Calculated properties

Crystal, Space group, System, Theory, Result
Se2Br2, Aea2, -, r2SCAN+rVV10, main component Vzz of the bromine EFG tensor 70.66 10²¹ V/m²; EFG asymmetry parameter η at Br 0.07; pure quadrupole resonance frequency of Br-79 263.9 MHz; ⁷⁹Br nuclear quadrupole coupling constant 527.4 MHz
Br2O, #141, -, r2SCAN+rVV10, main component Vzz of the bromine EFG tensor 131.22 10²¹ V/m²; EFG asymmetry parameter η at Br 0.06; pure quadrupole resonance frequency of Br-79 490.0 MHz; ⁷⁹Br nuclear quadrupole coupling constant 979.4 MHz
AuKBr4, #140, -, r2SCAN+rVV10, main component Vzz of the bromine EFG tensor 60.68 10²¹ V/m²; EFG asymmetry parameter η at Br 0.18; pure quadrupole resonance frequency of Br-79 227.7 MHz; ⁷⁹Br nuclear quadrupole coupling constant 452.9 MHz
NbPtNBr4, #75, -, r2SCAN+rVV10, main component Vzz of the bromine EFG tensor 43.43 10²¹ V/m²; EFG asymmetry parameter η at Br 0.40; pure quadrupole resonance frequency of Br-79 166.3 MHz; ⁷⁹Br nuclear quadrupole coupling constant 324.1 MHz
Bi2O2BrCl3, Cm, element: Br, DFT-r2SCAN, main component Vzz of the bromine EFG tensor 119.29 10²¹ V/m²; EFG asymmetry parameter η at Br 0.04; ⁷⁹Br nuclear quadrupole coupling constant 890.4 MHz; pure quadrupole resonance frequency of Br-79 445.3 MHz